1. NaPbP in No. 194: r2SCAN with spin-orbit coupling E$_{inv}$ (r2SCAN, negative for inverted bands) -1.19 eV
2. tetragonal CsAuI3 perovskite in I4/mmm: an independent-particle absorption spectrum (r2SCAN+rVV10, shifted to HSE06's gap) (remark: on HSE06's gap) birefringence at a wavelength of 589 nm 1.470, refractive index at a wavelength of 589 nm 1.40
3. RbY$_{2}$CuS$_{4}$ in No. 63: r2SCAN+rVV10 ΔE$_{f}$ -1.94 eV per atom
4. MoMnRh$_{2}$ in No. 123: r²SCAN cell volume per atom 14.2 Å³ per atom
5. ordered Hf$_{0.5}$Zr$_{0.5}$Tc$_{2}$ in No. 216: GGA-PBEsol cell volume per atom 16.5 Å³ per atom
6. ScTiTaO$_{6}$ in No. 12: r²SCAN ΔE$_{f}$ -3.40 eV per atom
7. SnS$_{2}$O$_{6}$F$_{2}$ in No. 14: r2SCAN, of the electrons alone, at long wavelengths optical anisotropy Δn 0.067, real part of the refractive index 1.661
8. RbCu3S2 in P-3m1: r2SCAN+rVV10 calculated smallest direct band-gap energy E$_{g}$,dir 1.76 eV
9. TlI in P63/mmc: HSE calculated band gap E$_{g}$ 2.39 eV [experiment: TlI (Cmcm): band gap 2.8 eV]
10. MgGeAs in No. 63: r²SCAN width of the transparency window above the lowest plasmon 0.00 eV, spectral width of the hyperbolic region 1.22 eV, chroma C* 7, L* value 58, a* (+ red, − green) 5, b* (yellowness/blueness) -5
11. AlB2-type scandium diboride: isotropic Eliashberg theory in r2SCAN isotropic Eliashberg T$_{c}$ 0.1 K
12. BiI$_{2}$Br in No. 44: r²SCAN ΔE$_{f}$ -0.59 eV per atom